Computed values

GeSbAs2 (Cm) was studied in hybrid DFT (HSE06), where its density of states N(E) averaged over approximately EF ± 0.2 eV equals 0.323 states/eV per atom and its mean magnitude of the group velocity on the Fermi surface equals 9.613 10⁵ m/s. Within DFT (PBEsol), RuSi (Pnma) is found to have a density of states N(E) averaged over approximately EF ± 0.2 eV of 0.643 states/eV per atom and a ΔE relative to the CsCl-type structure of 102.6 meV/atom.